DFT results

* Sc10As3Se3 (P-62m), neutral selenium monovacancy, periodic cell with 32 atoms: hybrid DFT (HSE06) density of states within about 0.4 eV of the Fermi energy 0.608 states/eV per atom
* Ca3PdIn3Ge2 (P31m), aluminum incorporated on the germanium sublattice, sublattice concentration 1/6: DFT (r2SCAN) density of states within about 0.4 eV of the Fermi energy 0.368 states/eV per atom
* Hf2PdAg3 (P4mm), gold incorporated on the palladium sublattice, sublattice concentration 1/4: DFT (r2SCAN) density of states within about 0.4 eV of the Fermi energy 0.380 states/eV per atom
* 6H-BaFeO3, lithium incorporated on the iron sublattice (site 2 of 2), sublattice concentration 1/6: r2SCAN+rVV10 density of states within about 0.4 eV of the Fermi energy 0.097 states/eV per atom, degree of spin polarisation around E_F 21.45 %, M_tot per cell 17 μB, largest single-site spin moment (m_max) 3.697 μB
* A15 Mo3Ge (Pm-3n), Co substituting for Ge, 25% Co: DFT-PBEsol density of states within about 0.4 eV of the Fermi energy 0.684 states/eV per atom, degree of spin polarisation around E_F -13.63 %, M_tot per cell 0.979 μB, largest single-site spin moment (m_max) 0.881 μB
* MAX-phase Zr2InN, tungsten incorporated on the zirconium sublattice, with 6.25% tungsten: DFT-PBEsol density of states within about 0.4 eV of the Fermi energy 0.419 states/eV per atom
* TiMo3S6Se2 (Pmm2), neutral Se vacancy, 48-atom cell: r2SCAN+D3(BJ) density of states within about 0.4 eV of the Fermi energy 0.350 states/eV per atom
* CuRu4Ni3 (P2/m): DFT (r2SCAN) density of states within about 0.4 eV of the Fermi energy 1.247 states/eV per atom